{"compound": "O loss from MoOCl4* to give MoCl4* and O* on the Si-terminated (112) facet of tetragonal-phase MoSi2 already carrying 5.6 I adatoms per nm²", "system": "1.24 nm² cell", "method": "harmonic transition-state theory on r²SCAN+rVV10//rev-vdW-DF2", "remark": "the same calculation in rev-vdW-DF2 missed its lab check on clean surfaces' barriers; the surface itself rearranges; the layer rearranges into a higher form than its reference, and a lower one may exist; the barrier may be too high, as the path starts above the reactants' lowest state; the search may have missed a lower arrangement of the layer; may be too fast, as any rise to the separated fragments isn't counted", "200 °C forward rate constant, log10(k/s⁻¹)": -7.2, "300 °C forward rate constant, log10(k/s⁻¹)": -3.8, "400 °C forward rate constant, log10(k/s⁻¹)": -1.4}
{"compound": "gaseous SiH2FCl", "system": "name: chlorofluorosilane", "method": "G0W0@ωB97X-D3(BJ)//ωB97X-D3(BJ)", "electron binding energy of occupied level 1, numbered downward from the highest with degenerate levels taken together [eV]": 12.2, "electron binding energy of occupied level 2, numbered downward from the highest with degenerate levels taken together [eV]": 12.7, "electron binding energy of occupied level 3, numbered downward from the highest with degenerate levels taken together [eV]": 13.9, "electron binding energy of occupied level 4, numbered downward from the highest with degenerate levels taken together [eV]": 16.6, "electron binding energy of occupied level 5, numbered downward from the highest with degenerate levels taken together [eV]": 16.7, "electron binding energy of occupied level 6, numbered downward from the highest with degenerate levels taken together [eV]": 19.5}
{"compound": "unbroken Si-O bond near the HfSiO4-on-Si(001) interface", "system": "0.1 Å into the Si from interface 1, the upper (001) face of Si against HfSiO4, total charge 0, reaction: among the atoms of Si-O + H2O, a step that breaks O-H and forms Si-O and O-H", "method": "DFT-r2SCAN", "remark": "one path at one site in one model; not checked against measurements", "ΔE_IS vs. neutral site + H2O(g) [eV]": -0.28, "ΔE_FS vs. neutral site + H2O(g) [eV]": 0.94}
{"compound": "bilayer of HfSSe (Se-Hf-S from the bottom) on GaSe sliding from AbbA BcA to AbbA CaB stacking", "system": "sites lettered from the bottom, anions in capitals, strained to a common lattice", "method": "rev-vdW-DF2", "remark": "not checked against measurements; sensitive to the choice of valence shells", "interlayer binding energy (in AbbA BcA stacking) [meV/Å²]": 17.50, "sliding energy barrier out of the AbbA BcA stacking [meV per unit cell]": 19.94, "sliding barrier per area (out of AbbA BcA stacking) [meV/Å²]": 1.657, "sliding energy barrier from AbbA CaB stacking [meV per unit cell]": 8.00, "peak interlayer shear stress (out of AbbA BcA stacking) [MPa]": 343}
{"compound": "3-atom Cu cluster on the bare IrO2(110) surface", "system": "unreacted with the surface", "method": "RPBE", "remark": "the same calculation in r2SCAN+rVV10 missed its lab check; may include a change of the surface itself; the thin slab distorts", "energy of the heaped or upright form relative to the flat-lying form [eV]": 0.30}
{"compound": "WO3", "space_group": "P2_1/c", "system": "substitutional Zn on the W site", "method": "DFT-r2SCAN", "remark": "the spin is unsure; this charge state isn't settled", "μ_Zn in the PAW sphere at defect charge state q = +1 [Bohr magnetons]": 0.00, "μ_Zn in the PAW sphere at defect charge state q = -1 [Bohr magnetons]": 0.00}
{"compound": "amorphous InZnO_x (In/Zn = 1/1)", "system": "O atom (bonded to 3 In and 1 Zn; 3.43 Å from the defect) at interstitial H (charge +1; as a hydroxyl; nearest metals In at 2.4 Å, Zn at 2.4 Å, In at 2.7 Å, Zn at 2.7 Å and In at 2.7 Å)", "method": "HSE06 on r²SCAN geometries", "remark": "such values missed their lab check; a learned potential made the glass; the sign means little, as η is near 1", "oxygen-17 quadrupolar coupling C_Q [MHz]": 1.85}
{"compound": "a-InGaZnO (In:Ga:Zn = 10:1:1)", "system": "In atom (bonded to 5 O; 2.85 Å from the defect) at interstitial H (charge -1; as H on metal; nearest metals Zn at 1.8 Å, In at 1.9 Å, In at 2.9 Å, In at 3.3 Å and In at 3.4 Å)", "method": "LAK on r²SCAN geometries", "remark": "such values missed their lab check, which had only other elements; a learned potential made the glass; the structure isn't a minimum in HSE06; usually not the lowest form at this charge", "¹¹⁵In quadrupolar coupling constant C_Q [MHz]": -170}
{"compound": "porous organosilica glass (SiCOH) with Me/Si = 2/3 (simulation cell: Si27C18O45H54)", "system": "reaction Si-CH3 + HBr → Si-Br + CH4 of one molecule with one Si-CH3 bond, lowest found in a search over such bonds", "method": "rev-vdW-DF2 on r²SCAN+rVV10 geometries", "remark": "barely checked against measurements; the glass is a bond-switching model; probably about 0.2 eV too low, to judge by coupled cluster on molecules", "TS energy (relative to the isolated molecule and bare glass) [eV]": 1.26}
{"compound": "adsorbate-free InP(110)", "system": "band of the antisymmetric N-C stretch of CH3 bonded to N (one mode per cell) at the reacting site after the step SiMe3(NMe2) → SiMe3* + NMe2*, 1.5 nm² cell", "method": "DFT-PBEsol", "remark": "the product may have lower forms", "harmonic frequency [cm^-1]": 1194}
{"compound": "quartz (SiO2)", "space_group": "P3_221", "system": "substitutional Ga on the Si site neighboring substitutional Ge on the Si site, charge +1, spin 1, about C1 symmetry", "method": "DD-PBE0 on HSE06 geometries", "combined contribution of all gallium atoms to the net spin magnetisation [electrons]": -0.01, "combined contribution of all germanium atoms to the net spin magnetisation [electrons]": -0.01, "combined contribution of all oxygen atoms to the net spin magnetisation [electrons]": 2.04, "combined contribution of all silicon atoms to the net spin magnetisation [electrons]": -0.02}
{"compound": "ferroelectric orthorhombic HfO2", "system": "substitutional C on the O site neighboring substitutional La on the Hf site, charge 0, spin 1/2, on the O site with 4 Hf at a mean 2.18 Å, about C1 symmetry, nucleus: Hf with 6 O at 2.05 to 2.17 Å and 1 C at 2.57 Å, 2.57 Å from the atom with the most spin", "method": "PBEsol on HSE06 geometries", "remark": "the electron may be partly the host's own; the isotropic part lacks core polarization", "isotropic hyperfine coupling constant of ¹⁷⁷Hf [MHz]": 49.0, "dipolar ¹⁷⁷Hf hyperfine coupling constant T (A∥ = a_iso + 2T) [MHz]": 7.53}
{"compound": "MoN", "space_group": "Pnma", "system": "O bound to the N vacancy, O next to 6 Mo and 3 N, including the vacancy's formation, O taken from O2 gas, removed N referred to the pure element", "method": "r²SCAN+rVV10 on rescaled r²SCAN geometries", "remark": "not checked against measurements; the defect's cell may have distorted, which slightly raises its energy", "heat of solution without zero-point correction [eV]": -1.38, "energy of solution corrected for zero-point vibrations using r2SCAN frequencies [eV]": -1.36}
{"compound": "dissociation of SiCl3N(C(CH3)(NCH3))(CH3)* into SiCl2N(C(CH3)(NCH3))(CH3)* and Cl* on Co/Si-terminated CoSi2(110)", "method": "optB88-vdW//rev-vdW-DF2", "remark": "not checked against measurements; a lower, chelated state may have been missed", "reaction energy relative to isolated adsorbed species, without coadsorbate interactions [eV]": -1.35}
{"compound": "monoclinic ZrO2", "space_group": "P21/c", "system": "Si on Zr's site next to Sr on Zr's site, charge -1, spin 1/2, about C1 symmetry, nucleus: O with 3 Zr at 2.03 to 2.14 Å, 2.68 Å from the atom with the most spin", "method": "r²SCAN on HSE06 geometries", "remark": "this charge is never the stable one; in a test radical the isotropic part was over 25% off the all-electron value", "isotropic hyperfine interaction with the oxygen-17 nucleus [MHz]": -9.11, "¹⁷O anisotropic HFCC A_aniso (A∥ = A_iso + 2A_aniso) [MHz]": -6.58}
{"compound": "rutile GeO2", "system": "substitutional Al on the Ge site neighboring substitutional Si on the Ge site, charge -1, atom: Si with 6 O at 1.76 to 1.85 Å, part of the defect", "method": "r²SCAN ΔSCF", "remark": "such values missed their lab check; the frozen core may make Si's shifts 10 to 20% too large", "Si 2p core-level binding energy shift relative to substitutional Si on the Ge site in charge state 0 [eV]": -0.45, "initial-state Si 2p binding-energy shift with respect to the Si_Ge defect with charge 0 [eV]": -0.47, "core-hole screening contribution to the Si 2p binding-energy shift with respect to substitutional Si_Ge with charge 0 [eV]": 0.02}
{"compound": "reaction Ti(CH3CH(CH2)O)(CH3CH(CH3)O)3* → Ti(CH3CH(CH3)O)3* + CH3CH(CH2)O* on Si/Ti-terminated C54-TiSi2(131) (axes a < b < c)", "method": "rev-vdW-DF2", "remark": "this method missed its lab check; the saddle has no imaginary mode on a rigid slab", "reaction barrier measured from the adsorbed reactant [eV]": 0.10}
{"compound": "Zn_4 cluster supported on a MoS2 monolayer", "system": "lowest form found, unreacted with the surface", "method": "HSE06+D3(BJ)//r²SCAN+rVV10", "remark": "the same calculation in r2SCAN+rVV10 missed its lab check", "energy per atom to break the cluster up completely into isolated adatoms on the surface [eV]": 0.08, "binding energy per atom relative to free atoms (positive = bound) [eV]": 0.49, "energy required to break up into separate 2- and 2-atom clusters on the surface [eV]": 0.52}
{"compound": "(Bi, Sc) co-substituted perovskite SrTiO3 (2 Bi on Sr sites and 2 Sc on Ti sites per 8 formula units)", "system": "one quasi-random cell, stress-free, space group Cc, pseudocubic axes a ≤ b ≤ c", "method": "DFT-PBEsol", "remark": "the same calculation in r2SCAN+rVV10 missed its lab check; the cell is polar, so this may be a frozen ferroelectric's response; omits the quantum motion that keeps real SrTiO3 non-polar", "frequency of the a-polarised soft phonon [cm^-1]": 41, "soft TO mode frequency for E ∥ b [cm^-1]": 287, "soft-mode frequency along the c axis [cm^-1]": 287, "soft-mode fraction of the ionic dielectric constant along a": 0.21, "relative weight of the soft mode in the phonon part of the permittivity (E ∥ b)": 0.08, "soft-mode fraction of the ionic dielectric tensor component ε_ion,cc": 0.08}
{"compound": "IrSi", "space_group": "Pnma", "system": "Zn on Ir's site, rich limits set by the pure elements or spontaneous vacancies, ignoring other compounds", "method": "DFT-r2SCAN", "remark": "not checked against measurements", "solution energy of Zn under Ir-rich conditions, relative to bulk Zn [eV]": 0.97, "solution energy of Zn under Si-rich conditions, relative to bulk Zn [eV]": -0.49}
{"compound": "otherwise adsorbate-free GaN(10-10) slab with an applied in-plane strain of +1.5%", "system": "reaction CH3* + H* → CH4(g) (recombinative desorption) at two bonded surface atoms (Ga-CH3 and N-H), 1.35 nm² cell", "method": "HSE06-D3(BJ)//r²SCAN+rVV10", "remark": "r2SCAN+rVV10 missed its lab check on barriers", "activation energy barrier (E_a) [eV]": 2.42, "reverse barrier from the adsorbed products [eV]": 1.00}
{"compound": "clean (100) surface of germanium with p(2×2) ordering of buckled dimers", "system": "surface Ge atom (bonded to 3 Ge, and to W of the adsorbate; 0.4 Å below the adsorbate-free surface's top heavy atom; one of 2 alike) beside the adsorbed product of the step WF5* → WF4* + F* (earlier: WF6 dissociates at its bond to F), coverage 0.78 per nm²", "method": "HSE06 ΔSCF on r²SCAN+rVV10 geometries", "remark": "its lab check passed, but had no case like this; a 3p hole stands in for the 3d one; the product may have lower forms; less sure, as electrons probably drifted into a level that the hole pulls down", "Ge 3d5/2 binding energy (referenced to the vacuum level of the adsorbate-free surface, calibrated to one measured line) [eV]": 33.62, "XPS chemical shift of Ge 3d5/2 from the substrate component [eV]": -0.21}
{"compound": "InAl3As4", "space_group": "P-43m", "system": "substitutional Pt on the In site, an ordered alloy, with the pure elements as reservoirs", "method": "r²SCAN with HSE06 band edges", "remark": "not checked against measurements", "defect formation enthalpy with the Fermi energy at midgap [eV]": 2.06, "favoured charge state with the Fermi energy at the middle of the band gap [e]": 0.00}
{"compound": "Si-N bond rupture at Si(NH2)2-NH in the Si(NH2)2NH(SiH2NH)3 ring by F⁻ in aqueous solution, as a cluster model of SiN_x", "system": "3 further explicit waters, etchant at 1 mol/L, associative path", "method": "r²SCAN-D4/SMD//B3LYP-D4", "remark": "this method missed its lab check; the change with temperature is unreliable; ωB97M-V's Si-N barriers are far below those from measured etch rates", "base-10 logarithm of the per-bond Eyring rate in s⁻¹ at 80 °C and an etchant concentration of 1 mol L⁻¹": 0.0}
{"compound": "aqueous reaction of Br2 with GeH2(GeH3)-GeH3 (a model cluster for germanium) that oxidizes the Ge–Ge bond", "system": "3 further explicit waters, etchant at 1 mol/L, one-step oxidation", "method": "ωB97M-V/C-PCM//B3LYP-D4", "remark": "this method missed its lab check; the change with temperature is unreliable; ωB97M-V's barriers for Ge and SiGe are far above those from measured etch rates", "base-10 logarithm of the per-bond Eyring rate in s⁻¹ at 80 °C and an etchant concentration of 1 mol L⁻¹": -7.9}
{"compound": "4H-SiC", "system": "substitutional Rh on the Si site, 4H polytype, charge 0, spin 1/2, on the hexagonal site of Si, about Cs symmetry, nucleus: Si with 4 C at 1.86 to 1.88 Å, 3.12 Å from the atom with the most spin", "method": "PBEsol on HSE06 geometries", "spin-up minus spin-down electron count in the atom's Voronoi cell [electrons]": 0.028}
{"compound": "Ti3SiC2", "space_group": "P6_3/mmc", "system": "Fe interstitial migration", "method": "RPBE on r²SCAN geometries", "Fe magnetic moment in the lowest-energy configuration [Bohr magnetons]": 0.97}
{"compound": "ZrB2", "space_group": "P6/mmm", "system": "Li migration by the vacancy mechanism, on Zr's site, paired with a vacancy of Zr, rich limits set by the pure elements or spontaneous vacancies, ignoring other compounds", "method": "optB86b-vdW on r²SCAN geometries", "remark": "the same calculation in r2SCAN missed its lab check; may not be converged with the cell's size; a lower, disordered structure isn't counted; diffusion in real samples may be far faster", "E_a for diffusion, equilibrium c_v, Zr-rich [eV]": 10.29, "E_a for diffusion, equilibrium c_v, B-rich [eV]": 7.13}
{"compound": "reaction ZrCp2Cl2* → Zr(cyclo[CCHCHCHCH])CpCl2* + H* on Al-terminated D023-ZrAl3(110)", "method": "harmonic transition-state theory on rev-vdW-DF2", "remark": "this method missed its lab check on barriers", "200 °C forward rate constant, log10(k/s⁻¹)": 5.4, "300 °C forward rate constant, log10(k/s⁻¹)": 6.6, "400 °C forward rate constant, log10(k/s⁻¹)": 7.5, "log10 of the reverse rate coefficient in s⁻¹ per surface site at 300 °C, for unit coverages of the reacting species": 3.4, "log10 of the reactive sticking probability at 300 °C": -2.5}
{"compound": "Si–Ge bond cleavage in Si(OH)3-Ge(GeH3)3 (a cluster model of SiGe) by F⁻ in aqueous solution", "system": "3 further explicit waters, etchant at 1 mol/L, associative path", "method": "ωB97M-V/SMD//B3LYP-D4", "remark": "this method missed its lab check", "Gibbs free energy of association of the separated reactants into the reactant complex at 25 °C [kJ/mol]": 15.8, "G(TS1) − G(separated reactants) for Si–F formation at 25 °C [kJ/mol]": 38.0, "Gibbs energy change from the separated reactants to the first intermediate (adduct) at 25 °C [kJ/mol]": 19.4, "ΔG(isolated reactants → transition state 2) for cleavage of the Si–Ge bond at 25 °C [kJ/mol]": 20.6, "ΔG of the second intermediate vs. separated reactants (bond broken, new group bound to the center, 25 °C) [kJ/mol]": -20.3, "free energy of the H-transfer transition state TS3 relative to the isolated reactants at 25 °C [kJ/mol]": 11.0}
{"compound": "GaN(0001)–Al2O3 interface structure", "system": "N dangling bond (backed by three Ga) with O in place of the N (charge 0; 1.2 Å into the GaN from the interface at the N face (000-1) of GaN; nearest its centre are O at 0.0 Å, Ga at 1.9 Å and Ga at 1.9 Å) in a stack", "method": "PBEsol on HSE06 geometries", "remark": "atoms' shifts narrowly missed their lab check; one small model of the interface; the glass has partly ordered", "change in Ga 2p binding energy on introducing the defect (initial-state model, 3-atom average at 1.9 Å from the defect centre) [eV]": 0.06, "change in N 1s binding energy on introducing the defect (initial-state model, 3-atom average at 3.0 Å from the defect centre) [eV]": -0.02, "defect-induced initial-state Ga 2p core-level shift for one atom 3.0 Å from the defect center [eV]": -0.01, "change in N 1s binding energy on introducing the defect (initial-state model, 6-atom average at 3.2 Å from the defect centre) [eV]": 0.09, "defect-induced initial-state O 1s core-level shift for one atom 3.5 Å from the defect center [eV]": -0.10, "defect-induced initial-state O 1s core-level shift for one atom 3.6 Å from the defect center [eV]": -0.08}
{"compound": "Mg-decorated (11-22)[1-100] symmetric tilt grain boundary in hcp Ru", "system": "substituting for Ru, 1.06 solute atoms per nm²", "method": "LAK + Landauer transport", "remark": "the same calculation in r2SCAN missed its lab check on pure metals' clean boundaries; may not be converged", "Δγ_GB (specific resistance change from the clean GB) [fΩ m²]": 0.095, "resistance–area product (RA) [fΩ m²]": 0.489, "mean reflection coefficient for electrons [%]": 45.2, "conductance per area from the Landauer formula [×10¹⁵ S/m²]": 0.9243}